HSE06 on r2SCAN+rVV10 geometries gives Pca21-phase ZrO₂ containing Ce on 12.5% of the cation sites, the dopants grouped on adjacent sites (zero stress, Zr₂₈Ce₄O₆₄ supercell, homogeneous switching via Pbcm with O atoms crossing the cation planes) (remark: not checked against measurements) a transition-state energy for polarization switching, relative to the initial polar state of 165.4 meV per formula unit.